formula & symmetry & theory & result & experiment \\
\hline
rhombohedral ScNbN₂ & R3̄m, rhombohedral & DFT-HSE06 & calculated electronic band gap 0.00 eV & - \\
tetragonal NaCuAu & P4/nmm, tetragonal & r2SCAN+rVV10 & E_form 0.00 eV per atom & - \\
(100)-oriented tetragonal CaPd₄Sb₂ surface & P4₂/mnm, tetragonal & DFT-r2SCAN & WF 3.24 eV & - \\
(001)-oriented CaFe2O4-type BaLa₂O₄ surface & - & DFT-r2SCAN & ionization energy 4.54 eV & - \\
MgNb18Ga11 & C2 & DFT-r2SCAN & E_form -0.36 eV per atom & - \\
tetragonal BaPd₂GeAs & I4mm, tetragonal & DFT-r2SCAN & net magnetic moment μ 0.00 Bohr magnetons per atom & - \\
orthorhombic Cs₂Hg₃Se₄ & Ibam, orthorhombic & DFT-HSE06 & calculated minimum direct band gap 2.28 eV & band gap = 2.6 eV \\
monoclinic U₂RhGa₃ & Cm, monoclinic & DFT-r2SCAN & E_form -0.48 eV per atom & - \\